Within scalar-relativistic r2SCAN, an isolated Tc⁰–Sb⁰ atom pair (lowest-lying state found, unrestricted orbitals) is found to have an expectation value of S² (0.8 Å apart) of 0.00, an expectation value of S² (0.9 Å apart) of 0.00, an expectation value of S² (1 Å apart) of 2.00, an expectation value of S² (1.1 Å apart) of 2.01, an expectation value of S² (1.2 Å apart) of 2.01 and an expectation value of S² (1.3 Å apart) of 0.00.